Computed values

Within r²SCAN, AuAgSb4 (P2/m) is found to have an electronic DOS in a window of about ±0.2 eV centered on the Fermi energy of 0.445 states/eV per atom.
Within HSE, SrGaB2O6 (R-3) (-1% biaxial strain in the (0001) plane) is found to have an electronic DOS in a window of about ±0.2 eV centered on the Fermi energy of 0.536 states/eV per atom, an energy difference ΔE with respect to the unstrained lattice of 1.384 meV atom⁻¹ and a mean biaxial stress (tension positive) of -2.130 GPa.
LaCuSn (P63mc) (on the lattice of LaAuSn) was studied in TASK, where its electronic DOS in a window of about ±0.2 eV centered on the Fermi energy equals 0.107 states/eV per atom.
Zn2InAl2 (I4/mmm) was studied in r²SCAN, where its electronic DOS in a window of about ±0.2 eV centered on the Fermi energy equals 0.240 states/eV per atom, its free-carrier plasma energy averaged over all directions equals 8.180 eV, its Drude ħω_p (ab-plane component) equals 9.195 eV, its unscreened plasma frequency along c equals 5.624 eV, its product of resistivity and electron mean free path, averaged over directions equals 10.60 10⁻¹⁶ Ω m² and its ab-plane ρ × λ equals 8.489 10⁻¹⁶ Ω m².